Compound, Symmetry, System, Theory, Remark, Surface energy [J/m2]
orthorhombic V₂CeO₅ (021), #55, -, r²SCAN, -, 1.3
monoclinic AuIrLa₂ (001), #11, -, r²SCAN, -, 0.9
LaMg4Ag2, I4/mmm, (100) surface, r²SCAN, perhaps lowered by a distortion, 0.8
orthorhombic OsZrSi (112), #62, -, r²SCAN, -, 2.3
CsCl-type CoZr (110), -, -, r²SCAN, -, 2.0
Cd2Ta2O7, Fd-3m, (100) surface, r²SCAN, may be polar, 1.5
monoclinic MoHfSb₄ (101̄), #8, -, LDA, -, 1.0
hexagonal BeCu₄Nd (0001), #187, -, r²SCAN, -, 1.5
Zn3V2O8, Cmce, (130) surface, r2SCAN+rVV10, -, 0.9
orthorhombic AlHoO₃ (120), -, -, r²SCAN, -, 1.9
monoclinic BiLa₃O₆ (210), #14, -, r²SCAN, -, 0.6
monoclinic ZrHf₄N₆ (131), #12, -, r²SCAN, -, 1.4
tetragonal Mo₂WO₆ (210), #136, -, r²SCAN, -, 1.4
rhombohedral HfSc₈N₆ (011̄8), #148, -, r²SCAN, -, 2.2
tetragonal Bi₃PbIn₄ (213), #140, -, r²SCAN, -, 0.3
monoclinic Zn₂CdMg₂Te₅ (423̄), #5, -, r2SCAN+rVV10, -, 0.4